Calculated properties

interstitial O at the Σ9 (114)[1-10] symmetric tilt grain boundary in bcc W, one O atom per 0.21 nm² of boundary, pulled along its normal at 0 K with the lateral lattice held, 34-site bicrystal 4.5 Å across at its narrowest with boundaries 13 Å apart, strain counted from the clean bicrystal's length | r²SCAN (remark: a rearranged structure's, as its atoms slid first) | distance between the O-W neighbours that the load stretches most (at the highest stress): 3.65 Å | radius of the largest void, to the nearest nucleus (at the highest stress): 2.6 Å | largest lateral slip between neighbouring atoms (at the highest stress): 1.2 Å